First-principles data

When C2H16N4O18P2U2 (space group #2) is calculated with DFT-HSE06, the calculated band gap is 4.72 eV.

When C13H14N2O2S (space group #4) is calculated with DFT-HSE06, the calculated band gap is 4.19 eV.

We ran r²SCAN+U on FeTlFr2O4 (space group #82) and found that its calculated band gap is 1.68 eV.

We ran r²SCAN+rVV10 on C18H10Br2N2O4 (space group #14) and found that its calculated band gap is 1.44 eV.

Measurements on FeP4 (monoclinic, P21/c) find a band gap of 0.32 eV (300 K, thermal gap, twice the resistivity activation energy, resistivity vs temperature). We ran DFT-HSE06 on high-pressure orthorhombic FeP4 and found that its calculated band gap is 1.85 eV.

When C15H12N10O2 (space group #2) is calculated with r²SCAN+rVV10, the calculated band gap is 2.65 eV.

We ran DFT-HSE06 on C3H7NS (space group #19) and found that its calculated band gap is 3.80 eV.

When TcK2Br2F4 (space group #12) is calculated with DFT-r2SCAN, the calculated band gap is 2.22 eV.

When Rh3Ga (space group Pmmn) is calculated with DFT-HSE06, the calculated band gap is 0.00 eV.

We ran DFT-HSE06 on TaNaF6 (space group #225) and found that its calculated band gap is 8.69 eV.

When Cs4PbU3O12 (space group Im-3m) is calculated with DFT-HSE06, the calculated band gap is 3.72 eV.

When CdBeSe2 (space group Pmn21) is calculated with DFT-HSE06, the calculated band gap is 2.37 eV.